{"compound": "PbSnSSe", "space_group": "Pmm2", "method": "DFT (r2SCAN)", "remark": "doubtful: it includes the strain energy of another functional's geometry", "ΔHf [eV per atom]": -0.54}
{"compound": "DyMn9Pt2Y2", "space_group": "C2/m, #12", "method": "DFT (PBE)", "ΔHf [eV per atom]": -0.12}